A neutral Ag vacancy defect (site 2 of 4) in AlAg (#107) (24-atom supercell, Al-rich conditions) was studied in r²SCAN+D3(BJ), where its formation energy equals 0.8 eV. Within r²SCAN+rVV10, AlCu<sub>2</sub>Ag (#59) is found to have a density of states within about 0.2 eV of the Fermi energy of 0.314 states/eV per atom. Within HSE, the AuNi (001) surface (#129) (13.9 Å thick) is found to have a vacuum work function of 4.8 eV. Within GGA-PBEsol, a neutral Se vacancy defect in Hg<sub>3</sub>CdSe<sub>3</sub>Te (#160) (32-atom host supercell, chemical potentials taken from the elemental phases) is found to have a formation energy of 1.5 eV. Within HSE, the (110) surface of Pd8AuIn2 (C2/m) (7.7 Å film) is found to have a vacuum work function of 4.6 eV. In substituting for Sn in Cu10Sn3 (P63/m) (1 in 6) was studied in PET-MAD-S 1.6 (machine-learned potential), where its energy of substitution equals -0.2 eV. Within PET-OMat-S+D3(BJ) (machine-learned potential), Ni substituting for Ga (site 1 of 3) in Ga7Te10 (R32) (1 in 14) is found to have an energy of substitution of 1.3 eV. Within SCAN+rVV10, the In<sub>4</sub>Rh<sub>2</sub>Ir (10-11) surface (#166) (7.7 Å thick) (remark: doubtful: it includes the strain energy of another functional's geometry) is found to have a surface energy of 1.5 J/m2. Within PET-OMat-S (machine-learned potential), a neutral K vacancy defect in ZnLiKTe<sub>2</sub> (#119) (25-atom host supercell, chemical potentials taken from the elemental phases) is found to have a formation energy of 2.2 eV. Ru<sub>2</sub>SrGeAs (#107) was studied in LDA, where its density of states within about 0.2 eV of the Fermi energy equals 0.499 states/eV per atom. Within vdW-DF-cx, a neutral Ba vacancy defect in RhFeBaP<sub>2</sub> (#119) (25-atom supercell) is found to have a density of states within about 0.4 eV of the Fermi energy of 0.406 states/eV per atom. The (100) surface of Sr2Zr2Sb2OF2 (I4/mmm) (8.6 Å film) was studied in GGA-PBEsol, where its surface energy equals 1.0 J/m2. Within r²SCAN, Cr substituting for Ge in Fe3Ge (Fm-3m) (1 in 8) (remark: doubtful) is found to have an energy of substitution of 0.4 eV. NbW<sub>2</sub>TiSe<sub>8</sub> (#187) was studied in r²SCAN+rVV10, where its density of states within about 0.4 eV of the Fermi energy equals 0.327 states/eV per atom. A Fe-on-Mo substitution (site 1 of 2) in δ-molybdenum mononitride (#186) (1 out of 16) was studied in r²SCAN, where its density of states within about 0.4 eV of the Fermi energy equals 0.382 states/eV per atom, its spin polarization near E<sub>F</sub> equals -2.95 %, its M<sub>tot</sub> per cell equals 2.016 μB and its largest single-site spin moment (m<sub>max</sub>) equals 2.986 μB. Within r²SCAN, a neutral Zr vacancy defect (site 2 of 2) in TiZr<sub>3</sub>N<sub>4</sub> (#2) (32-atom supercell) is found to have a density of states within about 0.4 eV of the Fermi energy of 0.303 states/eV per atom.